Simulation summary

MACE-MPA-0 (machine-learned potential) predicts that LiHfNO (space group Pmmn) has a formation energy of -2.32 eV per atom.